DFT results

Compound & Case & Method & Remark & Overall reaction energy, normalized per atom removed [eV] \\
\hline
fluorine-terminated m-HfO$_2$($\bar{1}$11) with a F surface density of 18.3 nm⁻² & reaction Hf* + 4 F* + 3 CF3COOH(g) → Hf vacancy + HfF(CF3COO)3(g) + 3 HF(g) at a top Hf atom (originally bonded to 6 F; already out on the surface, 6.3 Å from its lattice site), after surface restructuring, in a cell of 1.31 nm² & RPBE//r2SCAN+rVV10 & r2SCAN+rVV10 missed its lab check on which materials etch; the surface has many rebuilt forms, and lower ones may exist; the surface is metastable, as it has a lower form & 2.14 \\